Y2PdPt in P4/mmm | r2SCAN | minimum Y–Pd interatomic distance: 3.02 Å | minimum Y–Pt interatomic distance: 3.02 Å
orthorhombic Hf2Zr3Al in Pmc21 | r2SCAN | minimum Zr–Zr interatomic distance: 2.97 Å | minimum Hf–Al interatomic distance: 2.98 Å | minimum Hf–Zr interatomic distance: 3.11 Å